First-principles data

Task: estimate the harmonic transition-state theory on rev-vdW-DF2 result for the surface reaction CH2N(ads) → CH2(ads) + N(ads) on C49-TiSi2(021) with Si termination (lattice parameters a < c < b) (remark: this method missed its lab check on barriers).
Answer: log10 of the forward rate constant in s⁻¹ (200 °C) 4.4, log10 of the forward rate constant in s⁻¹ (300 °C) 5.9, log10 of the forward rate constant in s⁻¹ (400 °C) 7.0 and log10 of the backward rate constant in s⁻¹ (300 °C, per site at unit coverages) 0.2

Task: estimate the optB88-vdW//r²SCAN+rVV10 result for HfCl4 adsorbed on a full inhibitor layer of 3-hexyne (bound by hexyne + H* → C6H11*; 2.5 per nm²) on amorphous HfO2 with 6.7 OH per nm² (1.19 nm² cell) (remark: not checked against measurements; one patch of a glass that a learned potential made).
Answer: molecular adsorption energy (negative if bound) -1.40 eV

Task: estimate the r²SCAN+rVV10//rev-vdW-DF2 result for the reaction Al(Me-amd)* → Al* + Me-amd* on Al/Co-terminated CoAl(110) (Me-amd: N,N'-dimethylacetamidinate) (remark: the same calculation in rev-vdW-DF2 missed its lab check; a much lower path may exist; DFT didn't follow the whole path; the slab's lower magnetic state isn't used).
Answer: activation barrier from the adsorbed reactant 1.53 eV

Q: What does r²SCAN+rVV10 give for single Au atom on defective monolayer h-BN (free-standing, single B vacancy) (at the first-order saddle point of the penetration path)?
A: The distance from the sheet's mid-plane is 0.72 Å, the Bader charge of Au is 0.81 e, the Hirshfeld moment of Au is 0.00 μB, the net spin moment is 0 μB, the shortest Au-N distance is 1.93 Å and the deformation energy of the sheet is 1.31 eV.

Q: What does HSE06 give for the tetragonal P42/nmc phase of ZrO2 with 12.5% Ce on cation sites, the dopants filling neighbouring cation planes one after another, planes normal to the polar phase's c axis (σ = 0, Zr28Ce4O64 supercell) (remark: not checked against measurements)?
A: The mean optical permittivity is 4.86.

Task: estimate the rev-vdW-DF2 result for the reaction SiH2Cl* → SiHCl* + H* on Mo(321) (remark: this method missed its lab check).
Answer: activation barrier from the adsorbed reactant 0.11 eV

Q: What does ωB97M-V//ωB97X-D3(BJ) give for the gas-phase dissociative electron attachment e⁻ + AsCl2(NEt2) → AsCl2 + NEt2⁻ (remark: not checked against measurements)?
A: The thermochemical threshold energy at 0 K is 1.86 eV.

Task: estimate the PBEsol + defect scattering theory result for substitutional Cu on the Rh site in rhodium aluminide (RhAl) in Pm-3m, #221 (remark: not checked against measurements).
Answer: residual resistivity in the dilute limit 7.49 μΩ cm per at.%

Task: estimate the r²SCAN result for hcp Ru (10-11)[1-210] symmetric tilt grain boundary containing Ta (replacing ruthenium 1.9 Å from the grain-boundary plane, one solute atom for every 0.66 nm²) (remark: this method missed its lab check).
Answer: segregation energy from a substitutional site in bulk Ru (negative if bound) -0.03 eV

Task: estimate the r²SCAN result for an O atom (bonded to 2 In and 1 Ga; 3.67 Å from the defect) at an O vacancy holding one H (charge +1; as H on metal; the missing O was bonded to 2 Ga and 1 Zn; nearest metals Ga at 1.7 Å, Zn at 1.8 Å, Ga at 2.8 Å, Zn at 3.4 Å and Ga at 3.7 Å) in reduced-density amorphous InGaZnO4 (ρ = 5.24 g cm⁻³) (remark: such values missed their lab check; a learned potential made the glass; the structure isn't a minimum in HSE06; includes a lasting rearrangement of the glass).
Answer: quadrupole coupling C_Q of ¹⁷O 4.96 MHz and field-gradient asymmetry η 0.41

Task: estimate the rev-vdW-DF2 on r²SCAN+rVV10 geometries result for one NH3 molecule in amorphous SiO2 of ordinary density, built by bond switching (at one cell's bottleneck, in a ring of 9 Si and 9 O atoms, centred 2.46 Å from the nearest atom of the undisturbed glass, closest contact H to O 2.33 Å) (remark: not checked against measurements; the glass is a bond-switching model).
Answer: barrier to permeation (highest point of the easiest path through the glass, relative to the free gas) 0.18 eV and barrier to diffusion (highest point of the easiest path through the glass, relative to the lowest site) 0.79 eV

Q: What does r²SCAN give for a C interstitial defect in β-trisilicon tetranitride (defect charge +2, Cs point symmetry) (remark: the structure may be metastable in r2SCAN)?
A: The mean distance from C to 2 N neighbours (for the defect's C) is 1.393 Å and the net spin moment is 0 μB.